Ni2 O11 Si4 (P1) was studied in r2SCAN+U, where its volume equals 13.2 Å³/atom.
Within DFT-HSE06, Be2 Ge1 O4 (R-3) is found to have a formation energy of -2.39 eV/atom.
Ga2 Mg1 N4 Sn1 (Pmn2_1) was studied in DFT-r2SCAN, where its magnetic moment equals 0.00 μB/atom.
Within DFT-HSE06, Al1 Ga1 O6 Tb2 (P2_1/c) (remark: 4f levels left out) is found to have a calculated band gap of 6.86 eV.
Within DD-r2SCANH with spin-orbit coupling, Al1 Cd2 O6 Ta1 (P2_1/c) is found to have a calculated band gap of 4.96 eV.
Within r2SCAN+rVV10, CoSiTe (P21/c) is found to have a bulk modulus of 124 GPa.
Cu3 La4 O6 P3 Y2 (Cmcm) was studied in DFT-r2SCAN, where its formation energy equals -2.57 eV/atom.
Within DFT-r2SCAN, Au1 Fe5 Pt4 (P4/m) is found to have a formation energy of -0.25 eV/atom.
The (100) surface of Ag2BiCu4O8 (P2/m) was studied in DFT-r2SCAN, where its adsorption energy of O by r2SCAN equals 2.91 eV, its adsorption energy of OOH by r2SCAN equals 4.41 eV and its adsorption energy of O less that of OOH by r2SCAN equals -1.50 eV.
Within DFT-r2SCAN, Ti2BC (C2/m) is found to have a bulk modulus of 207 GPa.
Within DFT-r2SCAN, Cs2ZnSi4 (Fddd) is found to have a volume of 35.2 Å³/atom.
N6 Nb1 Re6 V2 (P6_3/mmc) was studied in DFT-r2SCAN, where its shear modulus equals 243 GPa and its Young's modulus equals 604 GPa.
Within r2SCAN+U+rVV10, Cu1 H1 O5 Si2 (P-1) is found to have a formation energy of -2.23 eV/atom.
Within DFT-r2SCAN, YCu3O4 (Pm-3n) is found to have a largest atomic moment of 0.34 μB, a magnetisation of 0.00 T, a size of the spin polarisation at Fermi level of 0.00 % and a lead of parallel spins over the best other order of -13 meV per magnetic atom.
Bi12 O24 Ru1 Sn1 Y2 (R-3) was studied in DFT-HSE06, where its calculated band gap with spin-orbit coupling equals 1.88 eV.
Cr2 Mo3 O12 (C2/c) was studied in r2SCAN+U, where its volume equals 16.7 Å³/atom.